Calculated properties

Within r2SCAN+rVV10, C10H12Br10S8 (P-1) is found to have a shear modulus of 5.4 GPa, a Young's modulus of 14.1 GPa, a Poisson ratio of 0.30, a density of 2.75 g/cm³, a hydrostatic bulk modulus of 11.6 GPa and a universal anisotropy index of 4.1.
Within r2SCAN, La4RuAu3 (Pm) is found to have a shear modulus of 18.8 GPa, a Young's modulus of 51.6 GPa, a Poisson ratio of 0.37, a density of 9.66 g/cm³, a hydrostatic bulk modulus of 66.7 GPa and a universal anisotropy index of 0.34.
Sr4BiSbO (I4mm) was studied in r2SCAN+rVV10, where its shear modulus equals 28.5 GPa, its Young's modulus equals 69.5 GPa, its Poisson ratio equals 0.22, its density equals 5.36 g/cm³, its hydrostatic bulk modulus equals 40.9 GPa and its universal anisotropy index equals 0.24.
ZrMo5 (C2/m) was studied in r2SCAN, where its shear modulus equals 99.0 GPa, its Young's modulus equals 259 GPa, its Poisson ratio equals 0.31, its density equals 9.59 g/cm³, its hydrostatic bulk modulus equals 228 GPa and its universal anisotropy index equals 0.28.